Q: What does HSE06 give for chalcopyrite magnesium silicon phosphide (uniaxial [100] strain of +1%, laterally clamped)?
A: The strong optical absorption onset E_onset at 10 μm⁻¹ is 3.526 eV, the R(589 nm) is 23.94 %, the refractive index at a wavelength of 589 nm is 2.916, the extinction coefficient at 589 nm is 0.000, the refractive index at a wavelength of 193 nm is 2.239 and the extinction coefficient at 193 nm is 2.643.

Q: What does WC give for chalcopyrite magnesium silicon arsenide (biaxial ε_∥ = -4.5%, (100) plane)?
A: The strong optical absorption onset E_onset at 10 μm⁻¹ is 2.122 eV, the R(589 nm) is 39.25 %, the refractive index at a wavelength of 589 nm is 4.309, the extinction coefficient at 589 nm is 0.435, the refractive index at a wavelength of 193 nm is 1.351 and the extinction coefficient at 193 nm is 2.511.

Task: estimate the MS-PBEl result for wurtzite-stannite copper zinc silicon selenide (at a pressure of 2 GPa).
Answer: strong optical absorption onset E_onset at 10 μm⁻¹ 2.528 eV, R(589 nm) 28.25 %, refractive index at a wavelength of 589 nm 3.250, extinction coefficient at 589 nm 0.237, refractive index at a wavelength of 193 nm 2.220 and extinction coefficient at 193 nm 2.092

Task: estimate the DSH result for Na3SF (Pm-3m, no. 221).
Answer: strong optical absorption onset E_onset at 10 μm⁻¹ 5.426 eV, R(589 nm) 6.984 %, refractive index at a wavelength of 589 nm 1.718, extinction coefficient at 589 nm 0.000, refractive index at a wavelength of 193 nm 2.198 and extinction coefficient at 193 nm 0.378

Q: What does HSE06 give for BaCu2GeS4 (I-42m, no. 121)?
A: The strong optical absorption onset E_onset at 10 μm⁻¹ is 3.350 eV, the R(589 nm) is 18.85 %, the refractive index at a wavelength of 589 nm is 2.534 and the extinction coefficient at 193 nm is 1.191.

Experimentally, unstrained BeO (bromellite (wurtzite type), P63mc) has a refractive index of 1.719 (at 589 nm).
Task: estimate the r2SCAN result for beta-beryllium oxide (+3% (100) biaxial strain, out-of-plane dimension fixed).
Answer: strong optical absorption onset E_onset at 10 μm⁻¹ 8.228 eV, R(589 nm) 6.375 %, refractive index at a wavelength of 589 nm 1.675, extinction coefficient at 589 nm 0.000, refractive index at a wavelength of 193 nm 1.825 and extinction coefficient at 193 nm 0.000

Task: estimate the HSE06 result for zinc tantalate (ZnTa2O6) (P42/mnm, no. 136) (biaxial ε_∥ = +1%, (100) plane).
Answer: strong optical absorption onset E_onset at 10 μm⁻¹ 4.945 eV, R(589 nm) 14.30 %, refractive index at a wavelength of 589 nm 2.216, extinction coefficient at 589 nm 0.000, refractive index at a wavelength of 193 nm 2.591 and extinction coefficient at 193 nm 1.395

Q: What does evGW0@r2SCAN give for BeZn5S4Te2 (R3, no. 146)?
A: The strong optical absorption onset E_onset at 10 μm⁻¹ is 4.310 eV, the R(589 nm) is 18.58 %, the refractive index at a wavelength of 589 nm is 2.515, the extinction coefficient at 589 nm is 0.000, the refractive index at a wavelength of 193 nm is 3.050 and the extinction coefficient at 193 nm is 1.908.

Q: What does evGW0@r2SCAN give for HfZrMo4O16 (C2, no. 5)?
A: The strong optical absorption onset E_onset at 10 μm⁻¹ is 5.236 eV, the R(589 nm) is 13.71 %, the refractive index at a wavelength of 589 nm is 2.176, the extinction coefficient at 589 nm is 0.000, the refractive index at a wavelength of 193 nm is 3.034 and the extinction coefficient at 193 nm is 1.225.

Task: estimate the r2SCAN result for Ga2Al4P5As (P3m1, no. 156).
Answer: strong optical absorption onset E_onset at 10 μm⁻¹ 3.228 eV, R(589 nm) 27.44 %, refractive index at a wavelength of 589 nm 3.200, extinction coefficient at 589 nm 0.002, refractive index at a wavelength of 193 nm 1.643 and extinction coefficient at 193 nm 2.985

Task: estimate the r2SCAN result for SrBiO3 (P21/c, no. 14).
Answer: strong optical absorption onset E_onset at 10 μm⁻¹ 1.414 eV, refractive index at a wavelength of 589 nm 1.643, extinction coefficient at 589 nm 0.582, refractive index at a wavelength of 193 nm 2.186 and extinction coefficient at 193 nm 1.302

Task: estimate the HSE06 result for LuCuO3 (Pbcm, no. 57).
Answer: strong optical absorption onset E_onset at 10 μm⁻¹ 2.860 eV, R(589 nm) 22.19 %, refractive index at a wavelength of 589 nm 2.781, extinction coefficient at 589 nm 0.000, refractive index at a wavelength of 193 nm 1.544 and extinction coefficient at 193 nm 0.530

Q: What does HSE06 give for BaSr4SnS6 (C2/m, no. 12)?
A: The strong optical absorption onset E_onset at 10 μm⁻¹ is 3.725 eV, the R(589 nm) is 17.23 %, the refractive index at a wavelength of 589 nm is 2.419, the extinction coefficient at 589 nm is 0.000, the refractive index at a wavelength of 193 nm is 1.692 and the extinction coefficient at 193 nm is 1.190.

When unstrained SiC (phase not stated) is measured, the refractive index is 2.55.
Q: What does MVS give for silicon carbide (SiC) (P3m1, no. 156) (under +1.5% shear between [11-20] and [0001])?
A: The strong optical absorption onset E_onset at 10 μm⁻¹ is 5.273 eV, the R(589 nm) is 19.43 %, the refractive index at a wavelength of 589 nm is 2.576, the extinction coefficient at 589 nm is 0.000, the refractive index at a wavelength of 193 nm is 3.746 and the extinction coefficient at 193 nm is 0.936.

When unstrained SnTe (Fm-3m) is measured, the refractive index is 6.5 (at 1000 nm, 298 K).
Q: What does r2SCAN give for NaCl-type tin telluride (uniaxial strain ∥ [111]: +1%)?
A: The strong optical absorption onset E_onset at 10 μm⁻¹ is 0.737 eV, the R(589 nm) is 72.21 %, the refractive index at a wavelength of 589 nm is 2.962, the extinction coefficient at 589 nm is 5.191, the refractive index at a wavelength of 193 nm is 1.570 and the extinction coefficient at 193 nm is 1.663.

Task: estimate the PBEsol result for LiTiPtGa (F-43m, no. 216) (with the lattice vectors of LiZrPtGa).
Answer: strong optical absorption onset E_onset at 10 μm⁻¹ 1.399 eV, R(589 nm) 59.47 %, refractive index at a wavelength of 589 nm 2.860, extinction coefficient at 589 nm 3.651, refractive index at a wavelength of 193 nm 1.305 and extinction coefficient at 193 nm 1.992